At the DD-RSH-CAM level, an Au interstitial (Auᵢ) in ordered In₀.₁₂₅Al₀.₈₇₅N [Cm, monoclinic] (chemically ordered alloy) (remark: a lower state may be missing; a further charge may be stable; this method missed its lab check) shows a lowest stable charge of -1 e.
According to HSE06, Nb on Y's site in rhombohedral YOF [R-3m] (remark: a charge may not be stable; the carriers may be the host's own; a further charge may be stable) has a lowest stable charge of -3 e.
At the HSE06 level, a Ni interstitial (Niᵢ) in cristobalite-like GeSe₂ [I4̄2d, tetragonal] (remark: a lower state may be missing; a further charge may be stable; this method missed its lab check) shows a lowest stable charge of -1 e.
At the HSE06 level, K at the Al position (KAl) in CuAu-ordered Ga₀.₅Al₀.₅As (chemically ordered alloy) shows a lowest stable charge of -2 e.
At the DD-RSH-CAM level, Be at the La position (BeLa) in rhombohedral LaAlO₃ (remark: this method missed its lab check) shows a lowest stable charge of -1 e.
At the HSE06 level, As at the Zn position (AsZn) in ordered ZnSe₀.₂₅S₀.₇₅ [P4̄3m, cubic] (chemically ordered alloy) shows a lowest stable charge of -1 e.
At the r2SCAN with HSE06 band edges level, interstitial Ar in orthorhombic YF3 [Pnma] (remark: the carriers may be the host's own; a lower state may be missing; a charge may not be stable; a further charge may be stable) shows a lowest stable charge of -4 e.
According to DD-RSH-CAM, K on Si's site in ZrSiO4 [I41/amd] has a lowest stable charge of -3 e.
At the r2SCAN+rVV10 with HSE06 band edges level, Ag at the Mo position (AgMo) in alpha-MoTe₂ (remark: a charge may not be stable; a further charge may be stable) shows a lowest stable charge of -2 e.
At the HSE06 level, a Si interstitial (Siᵢ) in ordered In₀.₂₅Al₀.₇₅P [P4̄3m, cubic] (chemically ordered alloy) (remark: a lower state may be missing; a charge may not be stable; a further charge may be stable; this method missed its lab check) shows a lowest stable charge of -2 e.
According to HSE06, Rh at the Li position (RhLi) in LiNbO3-type LiTaO₃ (remark: a further charge may be stable) has a lowest stable charge of -2 e.
According to HSE06, Pt at the Mo position (PtMo) in 2H-MoSe₂ (remark: a charge may not be stable) has a lowest stable charge of -2 e.
At the DD-RSH-CAM level, H at the Sb position (HSb) in ordered AlSb₀.₇₅As₀.₂₅ [P4̄3m, cubic] (chemically ordered alloy) (remark: a charge may not be stable; a further charge may be stable) shows a lowest stable charge of -2 e.
At the r2SCAN with HSE06 band edges level, a Zn interstitial (Znᵢ) in Al₇BN₈ [Cm, monoclinic] (chemically ordered alloy) (remark: a lower state may be missing; the guest may have taken a host atom's site; a further charge may be stable) shows a lowest stable charge of 0.00 e.
According to DD-RSH-CAM, Co at the Hf position (CoHf) in HfO₂ [P4₂/nmc, tetragonal] (remark: a charge may not be stable; a further charge may be stable; this method missed its lab check) has a lowest stable charge of -4 e.
At the DD-RSH-CAM level, Ir at the Mg position (IrMg) in ordered Mg₀.₂₅Zn₀.₇₅Se [P4̄3m, cubic] (chemically ordered alloy) shows a lowest stable charge of -1 e.
According to DD-RSH-CAM, Pd at the Mo position (PdMo) in 3R-MoS₂ [R3m, rhombohedral] (remark: a charge may not be stable; a lower state may be missing) has a lowest stable charge of -2 e.
According to r2SCAN with HSE06 band edges, interstitial Ni in MgAl2O4 spinel [Fd-3m] (remark: a lower state may be missing; a charge may not be stable; a further charge may be stable) has a lowest stable charge of -2 e.
At the DD-RSH-CAM level, a Ni interstitial (Niᵢ) in zircon-type HfSiO₄ (remark: a lower state may be missing; a further charge may be stable; the carriers may be the host's own; a charge may not be stable; this method missed its lab check) shows a lowest stable charge of -4 e.
According to r2SCAN with HSE06 band edges, Au at the In position (AuIn) in ordered In₀.₂₅Al₀.₇₅As [P4̄3m, cubic] (chemically ordered alloy) has a lowest stable charge of -2 e.
At the r2SCAN with HSE06 band edges level, Au on B's site in cubic BAs [F-43m] (remark: a charge may not be stable) shows a lowest stable charge of -2 e.